First-principles data

Formula  Space group  Case  Method  Remark  Result
InGa2AlSb4  R3m  (11-20)-oriented surface, 6.6 Å slab  r²SCAN+rVV10  -  ionization potential (IP) 4.93 eV
In4GaAsPSb3  Cm  -  DFT (PBEsol)  -  E_f -0.12 eV/atom
NbWTi2O8  Pm  -  DFT (PBE)  -  calculated E_gap 0.00 eV
CoSi2  R-3m  substitutional Fe impurity at the Co site, -2.25% (111) epitaxial strain, dopant fraction 1/8  DFT (PBEsol)  -  density of states within about 0.4 eV of the Fermi energy 0.400 states/eV per atom
Ta2O5  Cmmm  (010)-oriented surface, 13.0 Å slab  DFT (LDA)  doubtful: it includes the strain energy of another functional's geometry  surface formation energy 0.94 J/m²
NbC  -  (0001) surface slab, thickness ~9 Å, Ta replacing the outermost Nb atoms  DFT (PBEsol)  -  work function φ 3.75 eV
Sr5Si3  Fmmm  neutral Sr vacancy defect (4-fold site), silicon-rich, 32 atoms/cell  PET-OMat-S (machine-learned potential)  -  ΔEf 0.48 eV
Cd6ZnHgSe8  P1  -  PET-OMat-S (machine-learned potential)  -  polycrystalline transverse sound velocity 1.698 km s⁻¹; Debye temperature ΘD from the average sound velocity 184.5 K